Calculated properties

DFT-r2SCAN gives GdScO3 (Imma, no. 74) a mean electron effective mass of 23.00 m_e. r²SCAN shifted to the HSE06 gap gives Ca3CdS4 (P4/mmm, no. 123) a refractive index at 589 nm (across c) of 2.43 and a refractive index at 589 nm (along c) of 2.40. r²SCAN shifted to the HSE06 gap gives K3AuO2 (P4_2/mnm, no. 136) a refractive index at 589 nm (across c) of 1.90 and a refractive index at 589 nm (along c) of 1.82. DFT-r2SCAN gives AgBiSeF2 (Cmcm, no. 63) an energy above hull of 104 meV/atom, a cohesive energy of 3.29 eV/atom, a density of 6.63 g/cm³ and a formation energy with spin-orbit coupling of -1.309 eV/atom. DFT-r2SCAN predicts that Mg6Pd5Au (Cmmm, no. 65) has a mean Bader charge (Mg) of 1.59 e, a mean Bader charge (Pd) of -1.56 e and a mean Bader charge (Au) of -1.75 e. r²SCAN+rVV10 gives AgSnTe3 (C2/m, no. 12) a colour CIELAB (L*) of 72, a colour CIELAB (a*) of 3, a colour CIELAB (b*) of 2 and a colour CIELAB (C*) of 3. DFT-HSE06 gives Ca2NiAs2 (C2/m) a calculated band gap of 0.00 eV. DFT-r2SCAN gives Ni6RuPt (P4/mmm) a nearest neighbours (Ni–Ni) of 2.53 Å, a nearest neighbours (Ni–Ru) of 2.53 Å and a nearest neighbours (Ni–Pt) of 2.56 Å.